First-principles data

DFT-PBE gives B1 In2 O12 P3 [P6_3/m] a calculated E_g of 3.87 eV.

r2SCAN+rVV10 gives WOF4 (tungsten oxytetrafluoride) [P-1] an E_coh of 5.25 eV/atom.